Calculated properties

crystal & space group & method & result \\
\hline
TeSO4 & Cc & DFT (r2SCAN) & 11 component of the elastic stiffness tensor in Voigt notation 64.1 GPa; 12 component of the elastic stiffness tensor in Voigt notation 6.3 GPa; 13 component of the elastic stiffness tensor in Voigt notation 20.8 GPa; 22 component of the elastic stiffness tensor in Voigt notation 72.5 GPa; 23 component of the elastic stiffness tensor in Voigt notation -0.7 GPa; 33 component of the elastic stiffness tensor in Voigt notation 41.9 GPa \\
luzonite Ga$_{0.75}$Al$_{0.25}$As & P$\bar{4}$3m & DFT (r2SCAN) & 11 component of the elastic stiffness tensor in Voigt notation 117 GPa; 12 component of the elastic stiffness tensor in Voigt notation 51.6 GPa; 44 component of the elastic stiffness tensor in Voigt notation 59.6 GPa \\
SnSbBS4 & P21 & r2SCAN+rVV10 and r2SCAN & 44 component of the elastic stiffness tensor in Voigt notation 4.2 GPa; 55 component of the elastic stiffness tensor in Voigt notation 11.9 GPa; 66 component of the elastic stiffness tensor in Voigt notation 9.6 GPa; 15 component of the elastic stiffness tensor in Voigt notation -4.1 GPa; 25 component of the elastic stiffness tensor in Voigt notation -0.6 GPa; 35 component of the elastic stiffness tensor in Voigt notation 3.5 GPa \\
BaCu2HfS4 & I222 & DFT (r2SCAN) & 44 component of the elastic stiffness tensor in Voigt notation 4.2 GPa; 55 component of the elastic stiffness tensor in Voigt notation 8.1 GPa; 66 component of the elastic stiffness tensor in Voigt notation 23.8 GPa \\
Bi$_{4}$O$_{11}$V$_{2}$ & Cm & DFT (r2SCAN) & 11 component of the elastic stiffness tensor in Voigt notation 94.9 GPa; 12 component of the elastic stiffness tensor in Voigt notation 43.6 GPa; 13 component of the elastic stiffness tensor in Voigt notation 27.2 GPa; 22 component of the elastic stiffness tensor in Voigt notation 83.4 GPa; 23 component of the elastic stiffness tensor in Voigt notation 37.3 GPa; 33 component of the elastic stiffness tensor in Voigt notation 93.0 GPa \\
Ag$_{2}$BeS$_{4}$Si & I$\bar{4}$ & DFT (r2SCAN) & 11 component of the elastic stiffness tensor in Voigt notation 105 GPa; 12 component of the elastic stiffness tensor in Voigt notation 64.1 GPa; 13 component of the elastic stiffness tensor in Voigt notation 63.0 GPa; 33 component of the elastic stiffness tensor in Voigt notation 86.7 GPa; 44 component of the elastic stiffness tensor in Voigt notation 24.2 GPa; 66 component of the elastic stiffness tensor in Voigt notation 37.7 GPa \\
Bi$_{2}$OSe$_{2}$ & Cmc2$_{1}$ & r2SCAN+rVV10 and r2SCAN & 11 component of the elastic stiffness tensor in Voigt notation 98.8 GPa; 12 component of the elastic stiffness tensor in Voigt notation 32.0 GPa; 13 component of the elastic stiffness tensor in Voigt notation 27.4 GPa; 22 component of the elastic stiffness tensor in Voigt notation 61.8 GPa; 23 component of the elastic stiffness tensor in Voigt notation 42.3 GPa; 33 component of the elastic stiffness tensor in Voigt notation 56.2 GPa \\
NiSc2SnO6 & R3 & r2SCAN+U and HSE06 & 15 component of the elastic stiffness tensor in Voigt notation -2.0 GPa \\
GeO2 & Ama2 & DFT (r2SCAN) & 44 component of the elastic stiffness tensor in Voigt notation 19.5 GPa; 55 component of the elastic stiffness tensor in Voigt notation 17.2 GPa; 66 component of the elastic stiffness tensor in Voigt notation 18.9 GPa \\
ordered Mg$_{0.75}$Zn$_{0.25}$O & Cm & DFT (r2SCAN) & 46 component of the elastic stiffness tensor in Voigt notation 3.4 GPa \\
RbMgBO3 & P213 & DFT (r2SCAN) & 11 component of the elastic stiffness tensor in Voigt notation 93.0 GPa; 12 component of the elastic stiffness tensor in Voigt notation 46.6 GPa; 44 component of the elastic stiffness tensor in Voigt notation 30.4 GPa \\
Au$_{2}$BaGeS$_{4}$ & I222 & r2SCAN+rVV10 and r2SCAN & 11 component of the elastic stiffness tensor in Voigt notation 90.1 GPa; 12 component of the elastic stiffness tensor in Voigt notation 36.4 GPa; 13 component of the elastic stiffness tensor in Voigt notation 22.5 GPa; 22 component of the elastic stiffness tensor in Voigt notation 40.9 GPa; 23 component of the elastic stiffness tensor in Voigt notation 27.2 GPa; 33 component of the elastic stiffness tensor in Voigt notation 53.1 GPa \\
LaO$_{6}$TaTi & Pna2$_{1}$ & DFT (r2SCAN) & 11 component of the elastic stiffness tensor in Voigt notation 256 GPa; 12 component of the elastic stiffness tensor in Voigt notation 141 GPa; 13 component of the elastic stiffness tensor in Voigt notation 85.1 GPa; 22 component of the elastic stiffness tensor in Voigt notation 291 GPa; 23 component of the elastic stiffness tensor in Voigt notation 128 GPa; 33 component of the elastic stiffness tensor in Voigt notation 369 GPa \\
ordered Cd$_{0.5}$Zn$_{0.5}$Te$_{0.25}$Se$_{0.75}$ & C2 & r2SCAN+rVV10 and r2SCAN & 44 component of the elastic stiffness tensor in Voigt notation 28.3 GPa; 55 component of the elastic stiffness tensor in Voigt notation 17.8 GPa; 66 component of the elastic stiffness tensor in Voigt notation 28.6 GPa; 15 component of the elastic stiffness tensor in Voigt notation -8.7 GPa; 25 component of the elastic stiffness tensor in Voigt notation 0.2 GPa; 35 component of the elastic stiffness tensor in Voigt notation 7.4 GPa \\
FeLaO$_{6}$SnSr & Pc & r2SCAN+U and HSE06 & 44 component of the elastic stiffness tensor in Voigt notation 95.9 GPa; 55 component of the elastic stiffness tensor in Voigt notation 88.4 GPa; 66 component of the elastic stiffness tensor in Voigt notation 71.9 GPa; 15 component of the elastic stiffness tensor in Voigt notation 1.5 GPa; 25 component of the elastic stiffness tensor in Voigt notation 2.6 GPa; 35 component of the elastic stiffness tensor in Voigt notation -4.4 GPa \\
Ge$_{2}$O$_{7}$ScY & C2 & DFT (r2SCAN) & 44 component of the elastic stiffness tensor in Voigt notation 42.1 GPa; 55 component of the elastic stiffness tensor in Voigt notation 74.1 GPa; 66 component of the elastic stiffness tensor in Voigt notation 51.4 GPa; 15 component of the elastic stiffness tensor in Voigt notation -4.9 GPa; 25 component of the elastic stiffness tensor in Voigt notation 38.8 GPa; 35 component of the elastic stiffness tensor in Voigt notation 18.3 GPa \\
ordered Mg$_{0.5}$Zn$_{0.5}$Se & I$\bar{4}$2d & r2SCAN+rVV10 and r2SCAN & 11 component of the elastic stiffness tensor in Voigt notation 76.8 GPa; 12 component of the elastic stiffness tensor in Voigt notation 49.6 GPa; 13 component of the elastic stiffness tensor in Voigt notation 50.4 GPa; 33 component of the elastic stiffness tensor in Voigt notation 74.2 GPa; 44 component of the elastic stiffness tensor in Voigt notation 32.0 GPa; 66 component of the elastic stiffness tensor in Voigt notation 29.9 GPa \\
Ag2InGaS4 & I-4 & DFT (r2SCAN) & 11 component of the elastic stiffness tensor in Voigt notation 79.5 GPa; 12 component of the elastic stiffness tensor in Voigt notation 56.5 GPa; 13 component of the elastic stiffness tensor in Voigt notation 56.5 GPa; 33 component of the elastic stiffness tensor in Voigt notation 74.3 GPa; 44 component of the elastic stiffness tensor in Voigt notation 21.8 GPa; 66 component of the elastic stiffness tensor in Voigt notation 27.2 GPa \\
AlLa$_{3}$MgSe$_{7}$ & P6$_{3}$ & r2SCAN+rVV10 and r2SCAN & 11 component of the elastic stiffness tensor in Voigt notation 94.1 GPa; 12 component of the elastic stiffness tensor in Voigt notation 28.8 GPa; 13 component of the elastic stiffness tensor in Voigt notation 43.8 GPa; 33 component of the elastic stiffness tensor in Voigt notation 60.0 GPa; 44 component of the elastic stiffness tensor in Voigt notation 33.1 GPa \\
Lu$_{5}$O$_{12}$Y$_{3}$ & I2$_{1}$2$_{1}$2$_{1}$ & DFT (r2SCAN) & 11 component of the elastic stiffness tensor in Voigt notation 238 GPa; 12 component of the elastic stiffness tensor in Voigt notation 119 GPa; 13 component of the elastic stiffness tensor in Voigt notation 119 GPa; 22 component of the elastic stiffness tensor in Voigt notation 239 GPa; 23 component of the elastic stiffness tensor in Voigt notation 119 GPa; 33 component of the elastic stiffness tensor in Voigt notation 239 GPa \\
FNa$_{5}$O$_{16}$Si$_{4}$Tb$_{4}$ & I$\bar{4}$ & DFT (r2SCAN) & 11 component of the elastic stiffness tensor in Voigt notation 182 GPa; 12 component of the elastic stiffness tensor in Voigt notation 86.3 GPa; 13 component of the elastic stiffness tensor in Voigt notation 76.4 GPa; 33 component of the elastic stiffness tensor in Voigt notation 216 GPa; 44 component of the elastic stiffness tensor in Voigt notation 55.8 GPa; 66 component of the elastic stiffness tensor in Voigt notation 48.6 GPa \\
Ca4Mg3H14 & P-62m & DFT (r2SCAN) & 11 component of the elastic stiffness tensor in Voigt notation 93.3 GPa; 12 component of the elastic stiffness tensor in Voigt notation 24.3 GPa; 13 component of the elastic stiffness tensor in Voigt notation 32.2 GPa; 33 component of the elastic stiffness tensor in Voigt notation 86.8 GPa; 44 component of the elastic stiffness tensor in Voigt notation 40.6 GPa \\
O$_{4}$TiV & Cm & r2SCAN+U and HSE06 & 44 component of the elastic stiffness tensor in Voigt notation 61.2 GPa; 55 component of the elastic stiffness tensor in Voigt notation 76.5 GPa; 66 component of the elastic stiffness tensor in Voigt notation 37.7 GPa; 15 component of the elastic stiffness tensor in Voigt notation -18.0 GPa; 25 component of the elastic stiffness tensor in Voigt notation 1.6 GPa; 35 component of the elastic stiffness tensor in Voigt notation -9.6 GPa \\
AlGaO$_{3}$ & Pna2$_{1}$ & DFT (r2SCAN) & 44 component of the elastic stiffness tensor in Voigt notation 95.6 GPa; 55 component of the elastic stiffness tensor in Voigt notation 79.4 GPa; 66 component of the elastic stiffness tensor in Voigt notation 118 GPa \\